Calculations on SnZnCuAgTe<sub>4</sub> in #82 with Boltzmann equation in r2SCAN+rVV10 yield a proportion of κ<sub>L</sub> due to wave-like phonon tunnelling at room temperature (Boltzmann equation, r2SCAN) of 2.00 % and a r2SCAN+vdW average phonon linewidth-to-frequency ratio at room temperature of 2.0 %.

Calculations on Si<sub>2</sub>BP in #122 with Boltzmann equation in r2SCAN yield a proportion of κ<sub>L</sub> due to wave-like phonon tunnelling at room temperature (Boltzmann equation, r2SCAN) of 0.28 %, a max/min LTC anisotropy at room temperature (DFT-r2SCAN + BTE) of 1.02, a smallest eigenvalue of the κ<sub>L</sub> tensor at room temperature (r2SCAN-BTE) of 161.36 W/m-K, a mean relative spectral width of the phonon modes at room temperature from Boltzmann transport theory at the r²SCAN level of 0.19 %, an average κ<sub>L</sub> at room temperature (BTE, r2SCAN) of 162.56 W/m-K and a r²SCAN κ<sub>l</sub>,avg at room temperature and grain size d = 20 nm of 15.5 W/m-K.

Calculations on stannite ZnCu<sub>2</sub>SiTe<sub>4</sub> in #121 with Boltzmann equation in r2SCAN yield a proportion of κ<sub>L</sub> due to wave-like phonon tunnelling at room temperature (Boltzmann equation, r2SCAN) of 1.37 %, a max/min LTC anisotropy at room temperature (DFT-r2SCAN + BTE) of 1.27, a smallest eigenvalue of the κ<sub>L</sub> tensor at room temperature (r2SCAN-BTE) of 7.32 W/m-K, a mean relative spectral width of the phonon modes at room temperature from Boltzmann transport theory at the r²SCAN level of 1.03 % and an average κ<sub>L</sub> (r2SCAN, 300 K) of 8.63 W/m-K.

With Boltzmann equation in r2SCAN, we obtain for In<sub>2</sub>C<sub>3</sub>N<sub>6</sub> in #167 a proportion of κ<sub>L</sub> due to wave-like phonon tunnelling at room temperature (Boltzmann equation, r2SCAN) of 9.52 %, a max/min LTC anisotropy at room temperature (DFT-r2SCAN + BTE) of 2.00, a smallest eigenvalue of the κ<sub>L</sub> tensor at room temperature (r2SCAN-BTE) of 3.34 W/m-K, a mean relative spectral width of the phonon modes at room temperature from Boltzmann transport theory at the r²SCAN level of 2.51 %, an average κ<sub>L</sub> at room temperature (BTE, r2SCAN) of 4.45 W/m-K and a r²SCAN κ<sub>l</sub>,avg at room temperature and grain size d = 20 nm of 2.3 W/m-K.

Calculations on Bi<sub>4</sub>O<sub>7</sub> in #2 with Boltzmann equation in r2SCAN+rVV10 yield a proportion of κ<sub>L</sub> due to wave-like phonon tunnelling at room temperature (Boltzmann equation, r2SCAN) of 36.97 %, a max/min LTC anisotropy at room temperature (DFT-r2SCAN + BTE) of 1.63, a smallest eigenvalue of the κ<sub>L</sub> tensor at room temperature (r2SCAN-BTE) of 1.02 W/m-K, a mean relative spectral width of the phonon modes at room temperature from Boltzmann transport theory at the r²SCAN level of 5.48 % and a mean phonon thermal conductivity κ<sub>ph</sub> at room temperature calculated using r2SCAN with van der Waals corrections of 1.34 W/m-K.

With Boltzmann equation in r2SCAN, we obtain for FeSrO<sub>4</sub> in #88 a proportion of κ<sub>L</sub> due to wave-like phonon tunnelling at room temperature (Boltzmann equation, r2SCAN) of 17.83 % and an average frequency-normalised phonon broadening at room temperature at the r2SCAN level of 3.9 %.

With Boltzmann equation in r2SCAN, we obtain for ordered In<sub>0.75</sub>Al<sub>0.25</sub>Bi in #215 a proportion of κ<sub>L</sub> due to wave-like phonon tunnelling at room temperature (Boltzmann equation, r2SCAN) of 1.27 % and a mean relative spectral width of the phonon modes at room temperature from Boltzmann transport theory at the r²SCAN level of 0.85 %.

With Boltzmann equation in r2SCAN+rVV10, we obtain for InSe<sub>2</sub> in #14 a proportion of κ<sub>L</sub> due to wave-like phonon tunnelling at room temperature (Boltzmann equation, r2SCAN) of 8.02 %, a max/min LTC anisotropy at room temperature (DFT-r2SCAN + BTE) of 4.84, a smallest eigenvalue of the κ<sub>L</sub> tensor at room temperature (r2SCAN-BTE) of 0.63 W/m-K, a mean relative spectral width of the phonon modes at room temperature from Boltzmann transport theory at the r²SCAN level of 3.64 % and an average κ<sub>L</sub> at room temperature (BTE, r2SCAN) of 1.74 W/m-K.

With Boltzmann equation in r2SCAN, we obtain for Ta<sub>2</sub>BaO<sub>6</sub> in #55 a proportion of κ<sub>L</sub> due to wave-like phonon tunnelling at room temperature (Boltzmann equation, r2SCAN) of 10.08 %, a max/min LTC anisotropy at room temperature (DFT-r2SCAN + BTE) of 4.11, a lowest directional κ<sub>L</sub> at room temperature (r2SCAN) of 2.22 W/m-K, a mean relative spectral width of the phonon modes at room temperature from Boltzmann transport theory at the r²SCAN level of 2.72 % and an average κ<sub>L</sub> at room temperature (BTE, r2SCAN) of 4.71 W/m-K.

With Boltzmann equation in r2SCAN, we obtain for Mg<sub>2</sub>TiO<sub>5</sub>B in #55 a proportion of κ<sub>L</sub> due to wave-like phonon tunnelling at room temperature (Boltzmann equation, r2SCAN) of 6.50 % and a mean relative spectral width of the phonon modes at room temperature from Boltzmann transport theory at the r²SCAN level of 1.42 %.

With Boltzmann equation in r2SCAN, we obtain for YScO<sub>4</sub> in #12 a proportion of κ<sub>L</sub> due to wave-like phonon tunnelling at room temperature (Boltzmann equation, r2SCAN) of 2.79 %, a max/min LTC anisotropy at room temperature (DFT-r2SCAN + BTE) of 1.42, a smallest eigenvalue of the κ<sub>L</sub> tensor at room temperature (r2SCAN-BTE) of 10.29 W/m-K, a mean relative spectral width of the phonon modes at room temperature from Boltzmann transport theory at the r²SCAN level of 1.34 % and an average κ<sub>L</sub> (r2SCAN, 300 K) of 12.84 W/m-K.

Calculations on PdTe<sub>2</sub> in #164 with Boltzmann equation in r2SCAN+rVV10 yield a proportion of κ<sub>L</sub> due to wave-like phonon tunnelling at room temperature (Boltzmann equation, r2SCAN) of 0.69 % and a mean relative spectral width of the phonon modes at room temperature from Boltzmann transport theory at the r²SCAN level of 0.98 %.

Calculations on RbSn3As3 in Pnma with Boltzmann equation in r2SCAN+rVV10 yield a proportion of κ<sub>L</sub> due to wave-like phonon tunnelling at room temperature (Boltzmann equation, r2SCAN) of 5.51 %, a max/min LTC anisotropy at room temperature (DFT-r2SCAN + BTE) of 7.81, a smallest eigenvalue of the κ<sub>L</sub> tensor at room temperature (r2SCAN-BTE) of 0.45 W/m-K, a mean relative spectral width of the phonon modes at room temperature from Boltzmann transport theory at the r²SCAN level of 1.11 % and an average κ<sub>L</sub> at room temperature (BTE, r2SCAN) of 1.61 W/m-K.

With Boltzmann equation in r2SCAN+rVV10, we obtain for GeSe<sub>2</sub> in #166 a proportion of κ<sub>L</sub> due to wave-like phonon tunnelling at room temperature (Boltzmann equation, r2SCAN) of 3.45 % and a mean relative spectral width of the phonon modes at room temperature from Boltzmann transport theory at the r²SCAN level of 2.42 %.

Calculations on CaZn2O3 in Cmc21 with Boltzmann equation in r2SCAN yield a proportion of κ<sub>L</sub> due to wave-like phonon tunnelling at room temperature (Boltzmann equation, r2SCAN) of 4.11 %, a max/min LTC anisotropy at room temperature (DFT-r2SCAN + BTE) of 1.48, a smallest eigenvalue of the κ<sub>L</sub> tensor at room temperature (r2SCAN-BTE) of 7.25 W/m-K, a mean relative spectral width of the phonon modes at room temperature from Boltzmann transport theory at the r²SCAN level of 2.09 % and an average κ<sub>L</sub> (r2SCAN, 300 K) of 8.86 W/m-K.

Calculations on PtK<sub>2</sub>O<sub>2</sub> in #71 with Boltzmann equation in r2SCAN yield a proportion of κ<sub>L</sub> due to wave-like phonon tunnelling at room temperature (Boltzmann equation, r2SCAN) of 1.03 %, a max/min LTC anisotropy at room temperature (DFT-r2SCAN + BTE) of 8.21, a smallest eigenvalue of the κ<sub>L</sub> tensor at room temperature (r2SCAN-BTE) of 3.86 W/m-K, a mean relative spectral width of the phonon modes at room temperature from Boltzmann transport theory at the r²SCAN level of 1.76 % and an average κ<sub>L</sub> at room temperature (BTE, r2SCAN) of 13.30 W/m-K.

Calculations on AsSe2 in C2 with Boltzmann equation in r2SCAN+rVV10 yield a proportion of κ<sub>L</sub> due to wave-like phonon tunnelling at room temperature (Boltzmann equation, r2SCAN) of 10.93 %, a max/min LTC anisotropy at room temperature (DFT-r2SCAN + BTE) of 5.16, a smallest eigenvalue of the κ<sub>L</sub> tensor at room temperature (r2SCAN-BTE) of 0.28 W/m-K, a mean relative spectral width of the phonon modes at room temperature from Boltzmann transport theory at the r²SCAN level of 2.29 % and an average κ<sub>L</sub> at room temperature (BTE, r2SCAN) of 1.00 W/m-K.

Calculations on ordered InSb<sub>0.5</sub>P<sub>0.5</sub> in #122 with Boltzmann equation in r2SCAN+rVV10 yield a proportion of κ<sub>L</sub> due to wave-like phonon tunnelling at room temperature (Boltzmann equation, r2SCAN) of 0.90 %, a max/min LTC anisotropy at room temperature (DFT-r2SCAN + BTE) of 1.06, a smallest eigenvalue of the κ<sub>L</sub> tensor at room temperature (r2SCAN-BTE) of 12.87 W/m-K, a mean relative spectral width of the phonon modes at room temperature from Boltzmann transport theory at the r²SCAN level of 0.71 % and an average κ<sub>L</sub> at room temperature (BTE, r2SCAN) of 13.39 W/m-K.

With Boltzmann equation in r2SCAN, we obtain for Mg3WN4 in Pmn21 a proportion of κ<sub>L</sub> due to wave-like phonon tunnelling at room temperature (Boltzmann equation, r2SCAN) of 1.00 %, a max/min LTC anisotropy at room temperature (DFT-r2SCAN + BTE) of 1.32, a smallest eigenvalue of the κ<sub>L</sub> tensor at room temperature (r2SCAN-BTE) of 31.64 W/m-K, a mean relative spectral width of the phonon modes at room temperature from Boltzmann transport theory at the r²SCAN level of 0.70 %, an average κ<sub>L</sub> at room temperature (BTE, r2SCAN) of 37.38 W/m-K and a r²SCAN κ<sub>l</sub>,avg at room temperature and grain size d = 20 nm of 7 W/m-K.

With Boltzmann equation in r2SCAN, we obtain for ZnNa<sub>2</sub>GeO<sub>4</sub> in #7 a proportion of κ<sub>L</sub> due to wave-like phonon tunnelling at room temperature (Boltzmann equation, r2SCAN) of 6.00 %, a max/min LTC anisotropy at room temperature (DFT-r2SCAN + BTE) of 1.48, a smallest eigenvalue of the κ<sub>L</sub> tensor at room temperature (r2SCAN-BTE) of 5.14 W/m-K, a mean relative spectral width of the phonon modes at room temperature from Boltzmann transport theory at the r²SCAN level of 2.30 % and an average κ<sub>L</sub> (r2SCAN, 300 K) of 6.4 W/m-K.

Calculations on ordered CdTe<sub>0.5</sub>Se<sub>0.5</sub> in #115 with Boltzmann equation in r2SCAN+rVV10 yield a proportion of κ<sub>L</sub> due to wave-like phonon tunnelling at room temperature (Boltzmann equation, r2SCAN) of 1.79 %, a κ<sub>lat</sub> anisotropy (most conductive over least conductive direction) at room temperature in r2SCAN with a dispersion correction of 1.04, a lattice thermal conductivity along the least conductive direction at room temperature (dispersion-corrected r2SCAN) of 3.48 W/m-K, a r2SCAN+vdW average phonon linewidth-to-frequency ratio at room temperature of 3.1 % and an average κ<sub>L</sub> at room temperature (BTE, r2SCAN) of 3.58 W/m-K.

Calculations on Bi<sub>2</sub>La<sub>4</sub>O<sub>9</sub> in #1 with Boltzmann equation in r2SCAN yield a proportion of κ<sub>L</sub> due to wave-like phonon tunnelling at room temperature (Boltzmann equation, r2SCAN) of 30.13 %, a max/min LTC anisotropy at room temperature (DFT-r2SCAN + BTE) of 1.49, a smallest eigenvalue of the κ<sub>L</sub> tensor at room temperature (r2SCAN-BTE) of 1.07 W/m-K, a mean relative spectral width of the phonon modes at room temperature from Boltzmann transport theory at the r²SCAN level of 5.53 % and an average κ<sub>L</sub> at room temperature (BTE, r2SCAN) of 1.29 W/m-K.

With Boltzmann equation in r2SCAN, we obtain for ZrMgO<sub>3</sub> in #161 a proportion of κ<sub>L</sub> due to wave-like phonon tunnelling at room temperature (Boltzmann equation, r2SCAN) of 3.54 %, a max/min LTC anisotropy at room temperature (DFT-r2SCAN + BTE) of 1.10, a lowest directional κ<sub>L</sub> at room temperature (r2SCAN) of 10.26 W/m-K, a mean relative spectral width of the phonon modes at room temperature from Boltzmann transport theory at the r²SCAN level of 1.51 % and an average κ<sub>L</sub> at room temperature (BTE, r2SCAN) of 10.59 W/m-K.

With Boltzmann equation in r2SCAN, we obtain for Cu2ZnSiS4 in Pmn21 a proportion of κ<sub>L</sub> due to wave-like phonon tunnelling at room temperature (Boltzmann equation, r2SCAN) of 2.07 %, a max/min LTC anisotropy at room temperature (DFT-r2SCAN + BTE) of 1.30, a lowest directional κ<sub>L</sub> at room temperature (r2SCAN) of 6.63 W/m-K, a mean relative spectral width of the phonon modes at room temperature from Boltzmann transport theory at the r²SCAN level of 2.32 % and an average κ<sub>L</sub> at room temperature (BTE, r2SCAN) of 7.71 W/m-K.